Calculated properties

[DFT-r2SCAN] orthorhombic NbPd2 (space group Fmmm, no. 69): V/N = 16 Å³ per atom